AgGaSi₅ (P4/mmm, no. 123) by r²SCAN → formation energy 0.58 eV atom⁻¹
BaSb2O6 (P4/mmm) by vdW-DF-C09 → N(E) within ~0.2 eV of E_F 0.336 states/eV per atom
Ba₂RuInO₆ (Fm3̄m, no. 225) by GGA-PBEsol (remark: not the ground state; without LO-TO splitting) → highest Γ-point phonon frequency 760 cm^-1
TlK₄CuO₂S (P4/mmm, no. 123) by HISS+SOC (remark: without LO-TO splitting) → highest Γ-point phonon frequency 620 cm^-1
rock-salt magnesium selenide by GGA-PBEsol → energy relative to the NiAs-type phase -8.83 meV/atom
ZrNiCuAl (P-3m1) by r²SCAN → crystallographic density D_x 6.706 g/cm^3, nearest-neighbor distance averaged over all atoms 2.513 angstrom, length of lattice vector a 4.141 angstrom, lattice parameter c 8.018 angstrom, shortest interatomic distance involving Ni 2.483 angstrom
CsMgSb (P4/nmm, no. 129) by GGA-PBEsol (remark: doubtful) → average high-frequency dielectric constant 8.051, directionally averaged long-wavelength refractive index 2.837
W₂Cr₃Si (Amm2, no. 38) by MACE-MPA-0 (machine-learned potential) → minimum optical phonon frequency ω_min at the Γ point (imaginary modes negative) 93.71 cm^-1
HfNb (Fd3̄m, no. 227) by GGA-PBEsol → N(E) within ~0.2 eV of E_F 1.623 states/eV per atom, mean Fermi velocity ⟨v_F⟩ 4.296 10⁵ m/s, Drude plasma energy ħω_p averaged over directions 7.059 eV, bulk resistivity × MFP, directional mean 4.973 10⁻¹⁶ Ω m²
NaBa2TlI6 (R3) by HSE → calculated E_gap 4.54 eV
LaAlF₆ (R3̄, no. 148) by GGA-PBEsol (remark: doubtful) → crystallographic density D_x 3.359 g/cm^3, length of lattice vector a 5.790 angstrom, lattice parameter c 14.30 angstrom
ZnMg₂ (I4/mcm, no. 140) by vdW-DF-cx → volume per atom 19.3 Å3/atom